Calculated properties

| Compound | Space group | Case | Method | Remark | Result |
|---|---|---|---|---|---|
| monoclinic O2Zr | P21/c | Fe_i | HSE06 | a lower state may be missing; less sure for a partly filled d or f shell; the host's gap may be too narrow; this method missed its lab check | transition level above valence band (+4/+3) 0.38 eV; transition level below conduction band (+4/+3) 4.88 eV; transition level above valence band (+3/+2) 1.97 eV; transition level below conduction band (+3/+2) 3.30 eV; transition level above valence band (+2/+1) 3.50 eV; transition level below conduction band (+2/+1) 1.76 eV |
| P63mc ZnO containing 2.6×10²¹ cm⁻³ of Lu_Zn substitutional defects (6.25% of Zn sites) | - | neutral dopants on a regular lattice, r2SCAN cell of the dopant-free crystal, SOC off | TASK on r²SCAN geometries | not checked against measurements | shift of the valence band edge on doping (aligned at the host's cores) 0.001 eV; spectral weight kept by the valence band edge 77 %; share of the valence band edge on Lu 0.1 %; shift of the conduction band edge on doping (aligned at the host's cores) -0.102 eV; spectral weight kept by the conduction band edge 98 %; share of the conduction band edge on Lu 3.7 % |
| amorphous Al2O3 surface bearing 7.2 OH groups per nm² | - | H2 adsorbed on a full inhibitor layer of aniline (bound by aniline + OH* → C6H6N* + H2O; 4.5 per nm²), 1.11 nm² supercell, gas pressure 10 Pa | transition-state theory on optB88-vdW//r²SCAN+rVV10 | r2SCAN+rVV10 missed its lab check on layers' densities and losses; one patch of a glass that a learned potential made; the slab has a lower form | log10 of the equilibrium fractional coverage by the intact molecule, ignoring reactions (250 °C) -8.7 |
| polar orthorhombic (Pca21) ZrO2 with N on 6.25% of the anion sites and compensating vacancies on 3.12% of the O sites | - | stress-free, Zr32O58N4 cell, single domain, axis 1 the long one and 3 along the polarization as counted from fluorite | r²SCAN+rVV10 | not checked against measurements; the polar phase is strongly distorted; a more distorted form of the stress-free polar phase is lower | elastic constant C11 360 GPa; elastic constant C22 419 GPa; elastic constant C33 412 GPa; elastic constant C23 140 GPa; elastic constant C13 111 GPa; elastic constant C12 142 GPa |
| polar o-HfO2 with 6.25% of the cations replaced by Y and 1.56% of the O sites left vacant as compensation | - | (001) film, +3% biaxial strain, Hf30Y2O63 SQS cell, single domain, axis 1 = long axis, axis 3 ∥ P (fluorite reference) | LDA | not checked against measurements | elastic constant C44 83 GPa; elastic constant C55 62 GPa; elastic constant C66 97 GPa |
| amorphous Ga-Zn oxide (Ga:Zn = 1:1) | - | O atom (neighbours Ga at 1.86 Å (which has 3 O), Ga at 1.89 Å (4 O), Zn at 2.02 Å (4 O); 3.23 Å from the defect) at an O vacancy holding one H (charge 0; as H on metal; the missing O was bonded to 2 Ga and 1 Zn; nearest metals Zn at 1.8 Å, Ga at 1.9 Å, Ga at 2.1 Å, Zn at 3.4 Å and Ga at 3.5 Å) | HSE06 on r²SCAN geometries | a learned potential made the glass; this form is never the stable one in HSE06 | net s spin on the atom (in its PAW sphere) 0.006 electrons; net p spin on the atom (in its PAW sphere) 0.043 electrons |
| the aqueous equilibrium [Ga(H2O)6]³⁺ + C6H4O2²⁻ ⇌ [Ga(C6H4O2)(H2O)4]⁺ + 2 H2O | - | ligand, in any protonation state: catecholate | LC-ωPBE-D3(BJ)/SMD//B3LYP-D4 with no outer waters | the same calculation in ωB97M-V/SMD missed its lab check; the method's mean absolute error on like measurements is 8.8 log units | log10 of the binding constant at 25 °C 44.4 |
| hafnon (HfO4Si) | - | Ge_Hf, charge -1, spin 1/2, about C2v symmetry, nucleus: Si with 4 O at 1.62 to 1.63 Å, 3.7 Å from the atom with the most spin, mean of 2 alike | DD-PBE0 on HSE06 geometries | this charge is never the stable one; the isotropic part lacks core polarization | isotropic ²⁹Si hyperfine coupling a -13.0 MHz; axial ²⁹Si hyperfine coupling b (A∥ = a + 2b) -1.55 MHz |
| B2 AlRu | Pm-3m | Ni_Al | RPBE | not checked against measurements | relaxation volume -2.2 Å³; slope of the formation energy with tensile biaxial strain in the (001) plane 28 meV/%; slope of the formation energy with tensile strain under uniaxial stress along [100] 10 meV/% |
| one In atom on a free-standing trigonal-prismatic (1H) MoSe2 monolayer lacking one Se atom in the upper face and the Se atom directly beneath it | - | - | r²SCAN+rVV10 | not checked against measurements; the top is a crossing of two electronic states | barrier to pass through the sheet from where it lands 2.62 eV |
| α-cristobalite SiO2(101) with 4.9 single silanols per nm² | - | reaction O-Hf(NEtMe)3* + MeOH → O-Hf(NEtMe)2(OMe)* + HNEtMe (co-reactant's ligand exchange; following O-H* + Hf(NEtMe)4 → O-Hf(NEtMe)3* + HNEtMe; the grafted Hf is bonded to one O and one OH of the surface), 1.63 nm² cell | rev-vdW-DF2//r²SCAN+rVV10 | not checked against measurements | adsorption energy before reaction (negative if bound) -0.82 eV; reaction energy (from the separated reactants to the separated products) -0.38 eV; reaction energy (from the separated reactants to the separated products, at the best site found) -0.73 eV; reaction energy (from the separated reactants to the adsorbed products, before desorption) -0.97 eV; desorption energy of the gaseous product 0.58 eV |
| non-crystalline Ga-Zn oxide of metal composition Ga:Zn = 5:1 | - | Ga atom (neighbours O at 1.81, 1.86, 1.90, 1.91 and 2.10 Å; nearest metal Ga at 2.90 Å), pristine, quenched model 2 | HSE06 ΔSCF on r²SCAN geometries | not checked against measurements; a learned potential made the glass | core-level Ga 2p binding-energy shift (relative to its element's mean in the defect-free film) -0.03 eV |
| the reaction IrH(PF3)4(g) + 23/3 NH3(g) → Ir(s) + 23/6 N2(g) + 4 PH3(g) + 12 HF(g) | - | - | r²SCAN+rVV10//rev-vdW-DF2 | this method missed its lab check, putting depositions too far uphill | electronic reaction energy 16.25 eV; reaction free energy with each gas at 1 bar (200 °C) 6.85 eV; reaction free energy with each gas at 1 bar (300 °C) 5.23 eV; reaction free energy with each gas at 1 bar (400 °C) 3.60 eV |
| Sc-doped wurtzite AlN with Sc on 33.3% of cation sites | - | 0 GPa, Al32Sc16N48 quasirandom supercell, single configuration, one polar domain | r²SCAN+rVV10 | - | elastic constant C11 314 GPa; elastic constant C12 152 GPa; elastic constant C13 135 GPa; elastic constant C33 209 GPa; elastic constant C44 103 GPa |
| thermally activated (plasma-free) ALD of Al3Ti on Al3Ti(110) with Al termination, exposures in the order Ti(C6H6)2, AlCl3, H2 | - | doses: 10 Pa for 2 s then 100 Pa for 10 s then 100 Pa for 10 s, with 5 s purges | a mean-field microkinetic model on rev-vdW-DF2 (worse than guessing on published processes) | this model missed its lab check; the model has no sink for the precursor's carbon, so any that stays limits growth; saturation is unsure, as dense layers rebuild the surface; etching, with solid TiC favoured; that may be false, as this functional puts deposition too far uphill | net Al growth per cycle (300 °C) -1.8 atoms/nm²; net Ti growth per cycle (300 °C) -0.60 atoms/nm² |
| an isolated pair of neutral Be and Au atoms | - | lowest electronic state found, classical scattering by the repulsive part of the potential, by centre-of-mass energy | scalar-relativistic r²SCAN | not checked against measurements | momentum-transfer cross section (at 100 eV) 2.50 Å²; momentum-transfer cross section (at 300 eV) 1.42 Å²; momentum-transfer cross section (at 1000 eV) 0.657 Å²; momentum-transfer cross section (at 3000 eV) 0.290 Å² |